{"compound": "RbY2InSe4", "space_group": "P-6m2", "method": "DFT-HSE06", "computed band-gap energy [eV]": 1.94}
{"compound": "InAgCu4", "space_group": "No. 216", "method": "DFT-r2SCAN", "computed band-gap energy [eV]": 0.00}
{"compound": "high-pressure orthorhombic WO2", "method": "DFT-HSE06", "computed band-gap energy [eV]": 1.56}
{"compound": "V3CS3", "space_group": "No. 11", "method": "DFT-r2SCAN", "computed band-gap energy [eV]": 0.00}
{"compound": "Ba3TiNb4O15", "space_group": "Pc", "method": "DFT-HSE06", "computed band-gap energy [eV]": 3.70}
{"compound": "SrGe2O3S2", "space_group": "No. 14", "method": "DFT-HSE06", "computed band-gap energy [eV]": 3.84, "experimental value": "SrGe2O3S2 (monoclinic): band gap = 3.73 eV"}
{"compound": "Y3Zn4Ga4", "space_group": "Immm", "method": "DFT-r2SCAN", "computed band-gap energy [eV]": 0.00}
{"compound": "tetragonal zircon BiVO4", "space_group": "I41/amd", "method": "GW (G0W0@r2SCAN)", "computed band-gap energy [eV]": 4.15}
{"compound": "ordered Ba1.5Sr0.5Mg", "space_group": "No. 123", "method": "DFT-r2SCAN", "computed band-gap energy [eV]": 0.00}
{"compound": "Ba2ZnIrO6", "space_group": "Fm-3m", "method": "DFT-HSE06", "computed band-gap energy [eV]": 1.80}
{"compound": "MgBiKF6", "space_group": "No. 163", "method": "DFT-HSE06", "computed band-gap energy [eV]": 5.96}
{"compound": "IrAs3O9", "space_group": "No. 2", "method": "DFT-HSE06", "computed band-gap energy [eV]": 2.60}
{"compound": "CaMn3Br8", "space_group": "R-3m", "method": "DFT-HSE06", "computed band-gap energy [eV]": 4.41}
{"compound": "ordered Ta0.75Nb0.25Cr2", "space_group": "No. 156", "method": "DFT-r2SCAN", "computed band-gap energy [eV]": 0.00}
{"compound": "CrGeWO6", "space_group": "No. 102", "method": "DFT-HSE06", "computed band-gap energy [eV]": 2.05}
{"compound": "RbCaCuH4", "space_group": "P21/m", "method": "DFT-HSE06", "computed band-gap energy [eV]": 3.70}